DFT results

Q: What does r2SCAN meta-GGA give for Sr2IrZn6 (P-3m1)?
A: The shortest Ir–Zn bond length is 2.61 Å and the shortest Sr–Zn bond length is 3.12 Å.

Q: What does r2SCAN+rVV10 give for K2CaHgSb2 (Ibam, no. 72)?
A: The calculated band gap is 0.63 eV.

Task: estimate the r2SCAN+rVV10 result for KSrAs (Pnma, no. 62).
Answer: energy offset between the first and second valence bands 0.00 eV

Task: estimate the r2SCAN meta-GGA result for Ag2Au5Zn (I4/mmm, no. 139).
Answer: unscreened intraband plasma energy 7.80 eV, minimum Drude plasma frequency over polarization directions 7.70 eV, negative of the ratio of the real to the imaginary part of the permittivity at 633 nm 3.8, total solar absorptance of an opaque surface 19 %, fraction of daylight transmitted by a 10-nm-thick film 54 % and hyperbolic window width 0.00 eV

Task: estimate the r2SCAN meta-GGA result for Sc3Cu2Ga4 (C2/m, no. 12).
Answer: bare plasma frequency ω_pl 3.62 eV, rms Fermi velocity ⟨v_F²⟩^(1/2) 4.32 ×10⁵ m/s, resistivity–mean free path product (ρλ) 17.5 ×10⁻¹⁶ Ω m², lowest free-carrier plasma energy 3.12 eV, ω_p,max 4.24 eV and electrical resistivity times electron mean free path (ρ·λ) for transport along the best axis 13.1 ×10⁻¹⁶ Ω m²

Q: What does r2SCAN+rVV10 shifted to the HSE06 gap give for Rb2CdSnTe4 (I-42m)?
A: The calculated absorption threshold measured from the band-gap energy is 0.71 eV, the direct optical absorption onset E_onset at 10 μm⁻¹ is 2.48 eV, the direct absorption coefficient at 589 nm is 0.47 per μm and the ideal solar cell efficiency for a 0.5 μm thick absorber with direct absorption only is 12.7 %.

Q: What does r2SCAN meta-GGA give for BaSrPd4In2 (P-6m2, no. 187)?
A: The bare plasma frequency ω_pl is 5.09 eV, the rms Fermi velocity ⟨v_F²⟩^(1/2) is 6.97 ×10⁵ m/s, the resistivity–mean free path product (ρλ) is 14.0 ×10⁻¹⁶ Ω m², the lowest free-carrier plasma energy is 2.86 eV, the ω_p,max is 5.89 eV and the electrical resistivity times electron mean free path (ρ·λ) for transport along the best axis is 10.8 ×10⁻¹⁶ Ω m².

Q: What does r2SCAN+rVV10 give for BaSeS2 (P-421m, no. 113)?
A: The average partial charge on barium by Bader partitioning is 1.48 e, the average partial charge on selenium by Bader partitioning is 0.08 e and the average partial charge on sulfur by Bader partitioning is -0.78 e.

Task: estimate the r2SCAN+rVV10 result for C12H22N4 (P-1, no. 2).
Answer: number of electrons in occupied 2p states per C atom 2.8, occupied C 2p band center relative to the valence band maximum -5.90 eV, number of electrons in occupied 1s states per H atom 0.7, occupied H 1s band center relative to the valence band maximum -6.07 eV, number of electrons in occupied 2p states per N atom 3.6 and occupied N 2p band center relative to the valence band maximum -4.93 eV

Task: estimate the r2SCAN meta-GGA result for IrAu5Zn6 (C2/m, no. 12).
Answer: ΔH_f -0.21 eV atom⁻¹

Task: estimate the r2SCAN meta-GGA result for V4W3Al (Pmmm, no. 47).
Answer: D(E_F) 0.62 per eV per atom

Q: What does r2SCAN meta-GGA give for EuAu2GeSi (I4mm)?
A: The magnitude of the Eu spin magnetic moment with spin-orbit coupling is 6.75 Bohr magnetons.

Task: estimate the r2SCAN+rVV10 result for PaHTe2 (R3m, no. 160).
Answer: average partial charge on protactinium by Bader partitioning 1.89 e, average partial charge on hydrogen by Bader partitioning -0.54 e and average partial charge on tellurium by Bader partitioning -0.68 e

Q: What does r2SCAN meta-GGA give for SnGeMoO6 (P42nm, no. 102)?
A: The mean atomic spin moment of molybdenum including its induced spin density is 2 Bohr magnetons.

Q: What does r2SCAN meta-GGA give for AcAlTeO6 (P-31c)?
A: The average Bader volume of Al is 3.2 Å3, the average Bader volume of Ac is 22.4 Å3, the average Bader volume of Te is 8.4 Å3 and the average Bader volume of O is 14.6 Å3.

Task: estimate the r2SCAN+U result for BaCuFeCmO5 (P4mm, no. 99).
Answer: magnitude of e²qQ/h at the Cu site 60.3 MHz, highest ν_NQR(Cu) 30.1 MHz, principal component of the electric field gradient at the iron site -0.68 ×10²¹ V/m² and electric field gradient asymmetry η at the iron nucleus 0.32